Simulation summary

| Crystal | Space group | System | Theory | Result | experiment |
|---|---|---|---|---|---|
| Cl3 Cs1 Cu1 O4 | Cmcm, #63 | - | r2SCAN | volumetric mass density 3.10 g/cm^3; E_compound − E_competing phases 76 meV/atom; E_coh 2.93 eV per atom | - |
| Mn1 P1 Ru2 | Fm-3m, #225 | - | r2SCAN | volumetric mass density 9.47 g/cm^3; E_compound − E_competing phases 158 meV/atom; E_coh 5.14 eV per atom; DOS at the Fermi level 0.59 per eV per atom | - |
| Co2Be7Si2 | Pm | - | PBE | volumetric mass density 4.04 g/cm^3; E_compound − E_competing phases 39 meV/atom; E_coh 4.31 eV per atom; DOS at the Fermi level 0.10 per eV per atom | - |
| Ge1 Na2 P2 Se6 | P312, #149 | - | r2SCAN+rVV10 | volumetric mass density 3.88 g/cm^3; E_coh 3.22 eV per atom | - |
| Cr1 F5 Lu1 | P4/mmm, #123 | - | r2SCAN+U | volumetric mass density 3.80 g/cm^3; E_compound − E_competing phases 102 meV/atom | - |
| Cu1 Fe2 Na1 S1 Se3 | P1, #1 | - | r2SCAN | volumetric mass density 4.05 g/cm^3; E_compound − E_competing phases 22 meV/atom; E_coh 3.70 eV per atom | - |
| Cl6 Sn2 Zn1 | P2₁/c, #14 | - | r2SCAN+rVV10 | volumetric mass density 3.91 g/cm^3; E_compound − E_competing phases 21 meV/atom; E_coh 3.10 eV per atom | - |
| As1 Cl1 F4 | Cmcm, #63 | - | r2SCAN+D4 | volumetric mass density 2.94 g/cm^3; E_compound − E_competing phases 26 meV/atom | - |
| ScRhGe | Pnma | - | r2SCAN | volumetric mass density 7.34 g/cm^3; E_compound − E_competing phases 52 meV/atom; E_coh 5.45 eV per atom; DOS at the Fermi level 0.36 per eV per atom | - |
| K2 O2 Pd1 | Immm, #71 | - | r2SCAN | volumetric mass density 4.48 g/cm^3; E_compound − E_competing phases -75 meV/atom | density = 4.44 g/cm³ (X-ray density, X-ray diffraction) |
| As1 Bi2 Ca6 | P-62m, #189 | - | r2SCAN | volumetric mass density 4.40 g/cm^3; E_coh 3.12 eV per atom; DOS at the Fermi level 0.39 per eV per atom | - |
| Cu1 F6 K1 Zn1 | R-3m, #166 | - | r2SCAN | volumetric mass density 3.92 g/cm^3; E_coh 3.58 eV per atom | - |
| Cs1 Gd1 O2 | R-3m, #166 | - | r2SCAN | volumetric mass density 6.99 g/cm^3; E_compound − E_competing phases -47 meV/atom; E_coh 5.40 eV per atom | - |
| F4 Mn1 | I4₁/a, #88 | - | r2SCAN+U | volumetric mass density 3.61 g/cm^3; E_compound − E_competing phases -104 meV/atom | - |
| Br2 O1 Si1 | I-4, #82 | - | r2SCAN | volumetric mass density 2.70 g/cm^3; E_compound − E_competing phases 34 meV/atom; E_coh 4.22 eV per atom | - |
| RbKYNbO5 | P4/nmm | - | r2SCAN | volumetric mass density 4.38 g/cm^3; E_coh 5.79 eV per atom | - |
| Al1 La1 | Pm-3m, #221 | - | r2SCAN | volumetric mass density 4.97 g/cm^3; E_compound − E_competing phases 85 meV/atom; E_coh 4.14 eV per atom; DOS at the Fermi level 0.27 per eV per atom | Al1 La1 (Cmcm): density = 5.145 g/cm³ (X-ray density) |
| Cl2 Ga2 O5 Sr3 | I4/mmm, #139 | - | r2SCAN | volumetric mass density 4.99 g/cm^3; E_compound − E_competing phases 39 meV/atom; E_coh 4.97 eV per atom | - |
| SrGd2Fe2O7 | P42/mnm | - | HSE06 | volumetric mass density 6.94 g/cm^3 | - |
| Au1 Cr1 Se2 | R3m, #160 | - | r2SCAN+rVV10 | volumetric mass density 8.20 g/cm^3; E_coh 3.66 eV per atom | - |
| Ga1 Li1 Sc2 | Fm-3m, #225 | - | r2SCAN | volumetric mass density 3.62 g/cm^3; E_compound − E_competing phases 35 meV/atom; E_coh 3.49 eV per atom; DOS at the Fermi level 0.66 per eV per atom | - |
| I7 La8 | P-6m2, #187 | spin-restricted | r2SCAN | volumetric mass density 6.29 g/cm^3; E_coh 3.78 eV per atom; DOS at the Fermi level 0.70 per eV per atom | - |
| B1 Mo1 S3 | P-3m1, #164 | - | r2SCAN+rVV10 | volumetric mass density 4.14 g/cm^3; E_coh 5.08 eV per atom | - |
| Cl14 Co2 Fe3 | P1, #1 | - | r2SCAN+rVV10 | volumetric mass density 3.04 g/cm^3; E_compound − E_competing phases 40 meV/atom; E_coh 3.33 eV per atom | - |